First-principles data

Q: What does DFT (LDA) give for an arsenic atom occupying a silicon lattice site (6-fold site) in TaTiSi (space group No. 157) (1 in every 9 substituted) (remark: doubtful: the average over energy may be far from the value at the Fermi level itself, and can even change the other way)?
A: The D(E) averaged from about 0.4 eV below to about 0.4 eV above E_F is 0.823 states/eV per atom.

Task: estimate the DFT (PBEsol) result for the neutral lanthanum vacancy in Cu4AuLa (space group No. 216) (simulation box of 24 atoms).
Answer: D(E) averaged from about 0.4 eV below to about 0.4 eV above E_F 0.450 states/eV per atom

Task: estimate the DFT (r2SCAN) result for the neutral rhodium vacancy in In3AuRh2Y3 (space group No. 157) (simulation box of 27 atoms).
Answer: D(E) averaged from about 0.4 eV below to about 0.4 eV above E_F 0.614 states/eV per atom

Q: What does HISS give for Sn2AgSb (space group No. 166)?
A: The D(E) averaged from about 0.4 eV below to about 0.4 eV above E_F is 0.368 states/eV per atom.

Task: estimate the MS1 result for a tin atom occupying an arsenic lattice site (site 4 of 4) in AlIn6P3As4 (space group No. 8) (1 in every 12 substituted).
Answer: D(E) averaged from about 0.4 eV below to about 0.4 eV above E_F 0.400 states/eV per atom

Task: estimate the hybrid DFT (HSE06) result for a bismuth atom occupying an indium lattice site in B1 indium(III) arsenide (1 in every 16 substituted).
Answer: D(E) averaged from about 0.4 eV below to about 0.4 eV above E_F 0.430 states/eV per atom

Q: What does DFT (r2SCAN) give for an arsenic atom occupying a nitrogen lattice site in AuNi2MgN (space group No. 123) (16.7% As doping)?
A: The D(E) averaged from about 0.4 eV below to about 0.4 eV above E_F is 0.544 states/eV per atom.

Task: estimate the DFT (LDA) result for a neutral Cu-on-Al antisite (9-fold site) in PtCu2Al2 (space group P3m1) (30-atom cell).
Answer: D(E) averaged from about 0.4 eV below to about 0.4 eV above E_F 0.359 states/eV per atom

Q: What does r2SCAN+D3(BJ) give for Pt5S2Se3Te5 (space group No. 156)?
A: The D(E) averaged from about 0.4 eV below to about 0.4 eV above E_F is 0.289 states/eV per atom.

Q: What does DFT (r2SCAN) give for neutral tin on the silicon site (next to 2 C and 2 Ge) in SnSi7C2Ge6 (space group No. 44) (simulation box of 32 atoms)?
A: The D(E) averaged from about 0.4 eV below to about 0.4 eV above E_F is 0.176 states/eV per atom.

Q: What does HSEsol give for a germanium atom occupying a tin lattice site in SnGa3Pt4Sr2 (space group No. 115) (1 in every 4 substituted)?
A: The D(E) averaged from about 0.4 eV below to about 0.4 eV above E_F is 0.404 states/eV per atom.

Task: estimate the hybrid DFT (HSE06) result for the neutral calcium vacancy in SnAu8Ca2 (space group No. 2) (simulation box of 33 atoms).
Answer: D(E) averaged from about 0.4 eV below to about 0.4 eV above E_F 0.275 states/eV per atom

Q: What does hybrid DFT (HSE06) give for a hafnium atom occupying a calcium lattice site in Sn6ScCa (space group No. 123) (1 in every 4 substituted)?
A: The D(E) averaged from about 0.4 eV below to about 0.4 eV above E_F is 0.431 states/eV per atom.

Q: What does r2SCAN+SOC give for MgMo4Ir5 (space group P4/mmm) (remark: doubtful)?
A: The D(E) averaged from about 0.4 eV below to about 0.4 eV above E_F is 0.630 states/eV per atom.

Task: estimate the AM05 result for a zirconium atom occupying a hafnium lattice site in V2Hf2C3 (space group No. 12) (1 in every 10 substituted).
Answer: D(E) averaged from about 0.4 eV below to about 0.4 eV above E_F 0.423 states/eV per atom

Task: estimate the HISS result for B2 AlPd.
Answer: D(E) averaged from about 0.4 eV below to about 0.4 eV above E_F 0.244 states/eV per atom